Calculated properties

| Compound | Space group | Functional | Result | experiment |
|---|---|---|---|---|
| orthorhombic Hg5Ir3Te6 | Cmcm | DFT (r2SCAN) | density 10.14 g/cm³; energy above competing phases 70 meV/atom; cohesive energy 2.82 eV/atom; states at Fermi level 0.32 per eV per atom | - |
| Rb2BaSn2O6 | I4/mmm | DFT (r2SCAN) | density 5.51 g/cm³; cohesive energy 4.40 eV/atom | - |
| Gd2IrO6 | P321 | DFT (r2SCAN) | density 7.99 g/cm³; energy above competing phases 30 meV/atom; cohesive energy 6.00 eV/atom | - |
| hexagonal ZrN | P6_3/mmc | DFT (r2SCAN) | density 7.23 g/cm³; cohesive energy 7.18 eV/atom; states at Fermi level 0.10 per eV per atom | ZrN (Fm-3m): density = 7.35 g/cm³ (theoretical full density); ZrN (NaCl type, Fm-3m): cohesive energy = 7.52 eV per atom |
| orthorhombic Pd6SiAs | Pmc2_1 | MS2 | density 10.44 g/cm³; states at Fermi level 0.40 per eV per atom | - |
| trigonal Sc2HfN | P3m1 | DFT (r2SCAN) | density 6.74 g/cm³; cohesive energy 5.89 eV/atom; states at Fermi level 0.431 per eV per atom | - |
| trigonal Hf8Cd2Al2N5 | P-3m1 | DFT (r2SCAN) | density 11.41 g/cm³; energy above competing phases 48 meV/atom; cohesive energy 6.17 eV/atom; states at Fermi level 0.41 per eV per atom | - |
| orthorhombic AgPtO3 | Cmmm | DFT (r2SCAN) | density 9.67 g/cm³; energy above competing phases -26 meV/atom; cohesive energy 3.88 eV/atom; states at Fermi level 0.41 per eV per atom | - |
| corundum Ir2O3 | - | DFT (r2SCAN) | density 13.06 g/cm³; energy above competing phases 375 meV/atom; cohesive energy 5.03 eV/atom | - |
| Hg3ZnTe4 | I-42m | r2SCAN+rVV10 | density 7.43 g/cm³; energy above competing phases 4 meV/atom; cohesive energy 1.99 eV/atom | - |
| ZnTa2O6 | R3 | DFT (r2SCAN) | density 7.96 g/cm³; cohesive energy 6.54 eV/atom | - |
| tetragonal Cd3SnP2Se2 | P-4m2 | DFT (r2SCAN) | density 5.18 g/cm³; energy above competing phases 20 meV/atom; cohesive energy 2.74 eV/atom | - |